DFT results

* GeNb3Si2Ti3 (P-62m): r²SCAN+SOC (remark: doubtful: it includes the strain energy of another functional's geometry) formation energy -0.68 eV per atom
* ClHgTe (P-1), two-dimensional crystal, 1 ML: r²SCAN+D3(BJ)+SOC formation energy -0.37 eV per atom